Crystal	Space group	Case	Theory	Remark	Result
rhombohedral intermetallic Sc4PdNi2Zn	#166	manganese incorporated on the scandium sublattice (Mn_Sc) (next to 4 Ni, 1 Pd and 3 Zn), 1 in every 16 substituted	BEEF-vdW	doubtful: it includes the strain energy of another functional's geometry	ΔE_sub 1.1 eV
rhombohedral intermetallic La4In3	#148	-	SevenNet-l3i5 (machine-learned potential)	-	lowest optical phonon frequency at Γ (imaginary shown as negative) 14.21 1/cm
monoclinic GeSi4C4Sn	#8	aluminum incorporated on the germanium sublattice (Al_Ge), 1 in every 5 substituted	GGA-PBEsol	-	ΔE_sub 0.3 eV
cubic intermetallic RhCo2	#227	-	GGA-PBEsol	-	unit-cell edge length a 6.559 Å